compound  symmetry  functional  result
RaPb3F8  I4/mmm  r2SCAN shifted to the HSE06 gap + spin-orbit coupling  onset of direct absorption at 1 per μm 5.56 eV; calculated onset above band gap 0.22 eV; onset of direct absorption at 10 per μm 5.75 eV; direct absorption at 589 nm 0.00 per μm; efficiency of an ideal solar cell 0.5 μm thick by direct absorption 0.0 %
CrB-type SrSi  Cmcm  r2SCAN  states at the Fermi level per eV per atom of its element (Sr 4d) 0.35; states at the Fermi level per eV per atom of its element (Si 3p) 0.13
KTlCO3  C2/c  r2SCAN  volume 16.3 Å³ per atom
Li2Ca3Cl8  Cmce  r2SCAN+rVV10  nearest neighbours (Li–Cl) 2.35 Å; nearest neighbours (Ca–Cl) 2.67 Å